| Formula | System | Functional | Remark | Formation energy [eV per atom] |
|---|---|---|---|---|
| In6Te5S | sheet | LDA | doubtful: it includes the strain energy of another functional's geometry | -0.28 |